| Compound | Space group | Functional | Remark | Result |
|---|---|---|---|---|
| monoclinic Br4NaTi | P2/m, monoclinic | HSE06 | - | calculated E_gap 2.8 eV |
| C3H10NO5P | P21/c | r2SCAN+rVV10 | - | hole effective mass m_h* at 9° from the (100) normal 7.0 m_e; valence-band hole effective mass at an angle of 9° to c 12 m_e; hole effective mass along the b axis 16 m_e |
| rhombohedral Ag6CuF12 | R-3, rhombohedral | r²SCAN | - | bulk/shear modulus ratio 4.68; speed of sound (longitudinal) 3.94 km s⁻¹; v_t 1.61 km s⁻¹; average speed of sound 1.82 km s⁻¹; Θ_D 224 K; minimum phonon thermal conductivity 0.68 W m⁻¹ K⁻¹ |
| orthorhombic MoNb5 | Cmmm, orthorhombic | r²SCAN | - | partial DOS of Nb 4d states at E_F per eV and Nb atom 1.09; partial DOS of Mo 4d states at E_F per eV and Mo atom 0.79 |
| triclinic PScSe4 | P-1, triclinic | r2SCAN+rVV10 | - | closest P–Se contact distance 2.17 Å; closest Sc–Se contact distance 2.67 Å |
| Y3Fe8Co | R-3m | r²SCAN | metallic, and in good metals electrons carry most of the heat | bulk/shear modulus ratio 2.04; speed of sound (longitudinal) 5.25 km s⁻¹; v_t 2.86 km s⁻¹; average speed of sound 3.19 km s⁻¹; Θ_D 380 K; minimum phonon thermal conductivity 0.98 W m⁻¹ K⁻¹ |
| triclinic CaO14P4V2 | P-1, triclinic | r2SCAN+U | - | net spin moment 0.2 μB/atom |
| trigonal CaF6MnSr | P312, trigonal | r2SCAN+U | - | energy separation between the spin-up and spin-down valence band maxima 2.60 eV; opposite-spin conduction band edge above the CBM 0.37 eV |